{"formula": "FeCo5", "sg": "Cmmm", "case": "(010) surface, 21.0 Å film", "xc": "r²SCAN", "surface energy [J/m^2]": 2.5}
{"formula": "La3Se2S", "sg": "P-3m1", "case": "O_{S} center, 1 in 4", "xc": "r²SCAN", "cell length a [Å]": 4.212, "c-axis lattice parameter [Å]": 10.41, "average distance from the dopant site to its 6 nearest neighbors [Å]": 2.731, "volume change per atom [%]": -2.695}
{"formula": "CaAu2SiSe4", "sg": "I222", "xc": "r²SCAN", "average volume per atom [Å³/atom]": 27}
{"formula": "VRh3", "sg": "Pm-3m", "xc": "HSE06", "N(E) within ~0.4 eV of E_F [states/eV per atom]": 0.424}
{"formula": "HfNb2B4(010)", "sg": "Immm", "case": "8.3 Å film", "xc": "HSE06", "work function Φ [eV]": 4.4}
{"formula": "ordered Hf0.5Ti0.5Se2", "sg": "P2/m", "case": "Ta_{Ti} center, 1 in 4", "xc": "r²SCAN", "N(E) within ~0.4 eV of E_F [states/eV per atom]": 0.327}
{"formula": "V2OF4", "sg": "P-1", "xc": "LDA", "theoretical max. energy gap near E_F [eV]": 0.345, "theoretical HOMO-LUMO gap [eV]": 0.345}
{"formula": "CaRhP", "sg": "I4_1md", "xc": "LDA", "N(E) within ~0.2 eV of E_F [states/eV per atom]": 0.459}
{"formula": "Ca3PdIn3Ge2(10-10)", "sg": "P-62m", "case": "18.9 Å film", "xc": "optB88-vdW", "remark": "doubtful", "N(E) within ~0.2 eV of E_F [states/eV per atom]": 0.434}
{"formula": "monoclinic aluminum niobate", "case": "Ta_{Al} center, 1 in 6", "xc": "r2SCAN+rVV10", "net spin magnetic moment per cell [μ_B]": 2, "largest local spin magnetic moment μ_spin [μ_B]": 0.384}
{"formula": "Sr2Cu3InSn4", "sg": "P-4m2", "case": "Li_{Cu} center (5-fold site), 1 in 12", "xc": "PBEsol", "N(E) within ~0.4 eV of E_F [states/eV per atom]": 0.328}
{"formula": "LiAg3Cl4(100)", "sg": "I-42m", "case": "5.8 Å film", "xc": "WC", "ionization potential (IP) [eV]": 7.2}
{"formula": "cadmium oxide", "case": "(101)-cut slab, about 10 Å thick, with Mg for the outermost Cd", "xc": "PBEsol", "ionization potential (IP) [eV]": 5.4}
{"formula": "Zr2TiGa2(100)", "sg": "P4/mbm", "case": "3.5 Å film", "xc": "PBEsol+DMFT", "maximum long-time d-shell magnetic moment in the paramagnetic phase [μ_B]": 1.335, "largest unscreened (instantaneous) d-shell local moment [μ_B]": 1.990, "effective mass enhancement": 1.697}
{"formula": "Sc2Mn2Ga2C(010)", "sg": "C2/m", "case": "4.9 Å film", "xc": "HSE06", "remark": "doubtful: it includes the strain energy of another functional's geometry", "surface energy [J/m^2]": 0.6}
{"formula": "ruthenium monoboride", "sg": "I4_1md", "xc": "rMS-RPBEl", "N(E) within ~0.2 eV of E_F [states/eV per atom]": 0.619, "average band velocity magnitude at E_F [10⁵ m/s]": 3.185}